Computed values

| Compound | Space group | Case | Functional | Remark | Result |
|---|---|---|---|---|---|
| MgTi2C(11-20) slab | P63/mmc, #194 | 7.7 Å film | vdW-DF3-opt2 | - | E_vac − E_F 3.64 eV |
| InGa2AlP4 | I-4 | Zn substituting for Al, 1 in 5 | r2SCAN meta-GGA | - | substitutional energy 1.56 eV |
| RbK4CuSb2 | R-3m | (10-10) surface, 8.5 Å film | HSEsol | - | computed band-gap energy 0.00 eV |
| La2W2O9 | P-1, #2 | Lu(W) center (6-fold site), 1 in 4 | r2SCAN meta-GGA | - | net spin magnetic moment per cell 3 μ_B; maximum local spin moment 0.782 μ_B |
| MnPt5(100) slab | Cmmm, #65 | 7.7 Å film | GGA-PBEsol | - | near-Fermi-level density of states (DOS, window half-width ≈ 0.2 eV) 1.135 states/eV per atom; spin polarization P close to the Fermi level 24.47 %; maximum local spin moment 4.088 μ_B |
| pyrite sodium hyperoxide(001) slab | - | 10.9 Å film | HSE06 hybrid DFT | - | computed band-gap energy 2.33 eV |
| TiTaNb3 | P-1, #2 | - | r2SCAN meta-GGA | - | near-Fermi-level density of states (DOS, window half-width ≈ 0.4 eV) 1.353 states/eV per atom |
| BeZnSe2 | P-4m2, #115 | neutral Va(Zn) center, 32-atom cell, from the pure elements | BLYP | doubtful: it includes the strain energy of another functional's geometry | defect formation enthalpy ΔH_f 2.70 eV |
| Co2Pt5Ni5 | C2/m | neutral Co vacancy, 36-atom cell | r2SCAN meta-GGA | - | average displacement of first-nearest-neighbor atoms away from the defect site -0.014 angstrom; greatest distance moved by any host atom 0.090 angstrom |
| CaLa4Au5 | P4/mmm, #123 | - | r2SCAN meta-GGA | - | enthalpy of formation -0.84 eV/atom |
| Hg3S2Se(11-20) slab | P3m1, #156 | 8.4 Å film | HSE06 hybrid DFT | doubtful: the cells may differ in a second way, such as a distortion that only some of them made, so their differences needn't come from the stated change | computed band-gap energy 1.44 eV |
| La2ScPd4Si3 | C222, #21 | Ga(Si) center (5-fold site), 1 in 9 | SCAN+rVV10 | - | near-Fermi-level density of states (DOS, window half-width ≈ 0.4 eV) 0.605 states/eV per atom |